Calculated properties

compound, symmetry, case, functional, result
carbon (C), "Fd-3m, No. 227", "+2.4% equibiaxial strain in (110), other strain components zero", PET-OMAD-S (machine-learned potential), "energy relative to the unstrained cell 22.66 meV/atom; mean in-plane stress, positive in tension 25.80 GPa"
CdBeSeTe, "Pmm2, No. 25", +0.5% strain applied along the [001] axis, r2SCAN, "energy relative to the unstrained cell 0.093 meV/atom; uniaxial stress, positive in tension 0.268 GPa"
HgRb2O2, "I4/mmm, No. 139", (110) in-plane biaxial strain of -2%, PBEsol, "energy relative to the unstrained cell 5.191 meV/atom; mean in-plane stress, positive in tension -1.697 GPa"
Co2MnGe, "Fm-3m, No. 225", -0.8% strain applied along the [111] axis, MACE-MPA-0 (machine-learned potential), "energy relative to the unstrained cell 0.800 meV/atom; uniaxial stress, positive in tension -2.747 GPa"